Calculated properties

When CrSbF$_6$ (R$\bar{3}$, rhombohedral) is calculated with r2SCAN (remark: doubtful: two programs disagree under PBEsol), the volume is 14 Å³/atom.
We ran AM05 on MgHf2Pt2 (Immm) and found that its formation energy is -0.8 eV/atom.
When AlNbO4 (Cmmm) is calculated with PBEsol, the volume is 10 Å³/atom.
When AgZnVS$_4$ (I$\bar{4}$, tetragonal) is calculated with B3PW91, the calculated band gap is 1.5 eV.
When CaAuLi (Imm2) (at 3 GPa) is calculated with r2SCAN+SOC, the volume is 20 Å³/atom.
When RbBrF2 (P63/mmc) (+0.75% shear strain between [0001] and [1-100]) is calculated with DD-RSH-CAM, the calculated smallest direct gap is 8.036 eV.
When ordered Zn$_{0.4}$Cd$_{0.6}$S$_{0.2}$Se$_{0.8}$ (Imm2, orthorhombic) is calculated with HSE06, the volume is 26 Å³/atom.
We ran r2SCAN on Ca$_2$Pt$_2$Cd (Immm, orthorhombic) and found that its density of states within about 0.2 eV of the Fermi level is 0.398 states/eV per atom, its Drude plasma energy (mean over directions) is 5.091 eV and its resistivity times mean free path, ρλ (mean over directions) is 14.58 10⁻¹⁶ Ω m².
We ran rVV10 on SnCdSeTe (Pmn2$_1$, orthorhombic) and found that its formation energy is -0.4 eV/atom.
When NbPd$_2$ (Immm, orthorhombic) is calculated with SCAN, the volume is 16 Å³/atom.
Measurements on unstrained Ga2O3 (β, C2/m) find a smallest direct gap of 4.9 eV (ARPES). When monoclinic Ga$_2$O$_3$ ([010] axis strained by +2%, remaining dimensions unchanged) is calculated with HSE06, the calculated smallest direct gap is 4.010 eV.
When rock-salt ZrN (Fm$\bar{3}$m, cubic) (+2.25% [001]/[110] shear strain) is calculated with PBEsol, the density of states within about 0.2 eV of the Fermi level is 0.324 states/eV per atom, the mean Fermi velocity is 10.24 10⁵ m/s, the energy relative to the unstrained cell is 1.902 meV/atom and the shear stress is 2.471 GPa.